Compound	Symmetry	System	Method	Remark	Result
Hf1 O4 Zr1	Pc, no. 7	N_{O}, on the O sublattice with 2 Hf and 2 Zr neighbours, average bond length 2.19 Å, total magnetization 0 μB for q = +7 and 1 μB for q = +6, in a metastable structure at q = +6	HISS	it has rearranged away from the named sites; one charge is never the lowest (negative U); an unsure charge correction; a lower structure may be missing; this method missed its lab check	(7+/6+) defect level above the top of the valence band 4.39 eV; (7+/6+) defect level below the bottom of the conduction band 2.10 eV
Ga1 P1	-	Sb_{Ga}, net magnetization 1 μB (q = +1), 0 μB (q = 0)	HSE06	-	(+/0) defect level above the top of the valence band 1.39 eV; (+/0) defect level below the bottom of the conduction band 0.87 eV